Simulation summary

GGA-PBE run on rhombohedral K6Te5 [R3m] finished: formation energy = -0.9 eV/atom
HSEsol run on Na2ZnSiTe4 [Pc] finished: formation energy = -0.6 eV/atom
r2SCAN+rVV10 run on Sr4OCl6 [P63mc] finished: formation energy = -3.0 eV/atom
r²SCAN run on UNi2Si2 [I4/mmm] finished: formation energy = -0.7 eV/atom
GGA-PBE run on hexagonal CsK3Se [P6_3/mmc] finished: formation energy = -0.5 eV/atom
r²SCAN run on CsKPtP2 [Pc] finished: formation energy = -0.6 eV/atom
r2SCAN+rVV10 run on hexagonal CsTc2Br9 [P-6m2] finished: formation energy = -0.8 eV/atom
r2SCAN+rVV10 run on trigonal VW3S6Cl2 [P3m1] finished: formation energy = -1.1 eV/atom
r2SCAN+U run on AgCr(SO4)2 [C2/m] finished: formation energy = -1.6 eV/atom
r2SCAN+U run on orthorhombic CrTeO3 [Pnma] finished: formation energy = -1.5 eV/atom
B3LYP run on tetragonal Mn2VO6 [P4_2/mnm] finished: formation energy = -2.1 eV/atom
GGA-PBE run on cubic LaCoGe [P2_13] finished: formation energy = -0.6 eV/atom
r²SCAN run on orthorhombic LiRhVO4 [Imma] finished: formation energy = -2.0 eV/atom
r²SCAN run on orthorhombic GdTiNbN4 [Cmc2_1] finished: formation energy = -1.5 eV/atom
r²SCAN run on trigonal La4Pt2CdAs3 [P3m1] finished: formation energy = -1.4 eV/atom
r²SCAN run on LiScZrO4 [P4322] finished: formation energy = -3.4 eV/atom
r2SCAN+rVV10 run on trigonal Li2HfAs2 [P-3m1] finished: formation energy = -1.0 eV/atom
r²SCAN run on tetragonal GdCu2Ge2 [I4/mmm] finished: formation energy = -0.5 eV/atom
r²SCAN run on hexagonal TcCo2Pd2 [P6_3/mmc] finished: formation energy = 0.1 eV/atom
r²SCAN run on YbNi2H7 [P6/mmm] finished: formation energy = -0.2 eV/atom
r²SCAN run on monoclinic NaTcO(PO4) [C2/c] finished: formation energy = -2.1 eV/atom
r2SCAN+U run on trigonal Ag3NiCl8 [P-3] finished: formation energy = -0.6 eV/atom
r²SCAN run on orthorhombic NiFe2S4 [Imma] finished: formation energy = -0.5 eV/atom
r2SCAN+rVV10 run on rhombohedral CeBiSe2F2 [R-3m] finished: formation energy = -2.4 eV/atom